Calculated properties

DFT (PBEsol) run on Cu2ScHfSi2 (#11) finished: formation energy from the elements = -0.7 eV per atom
DFT (PBEsol) run on Al7InP2As6 (#6) finished: formation energy from the elements = -0.4 eV per atom
DFT-LDA run on Ni2Mo2Ge3Si (#6) (remark: doubtful: it includes the strain energy of another functional's geometry) finished: formation energy from the elements = -0.2 eV per atom
r2SCAN meta-GGA run on Zn3Li2Ce (#191) finished: formation energy from the elements = -0.1 eV per atom